DFT results

Co2AlGe [Fm-3m], neutral antisite Ge on the Al sublattice, 32-atom supercell | DFT-r2SCAN | mean density of states in a window of roughly ±0.4 eV centred on EF: 0.284 states/eV per atom | spin polarization near the Fermi level: 35.07 % | net spin magnetic moment per cell: 11.67 Bohr magnetons | largest atomic spin magnetic moment: 0.856 Bohr magnetons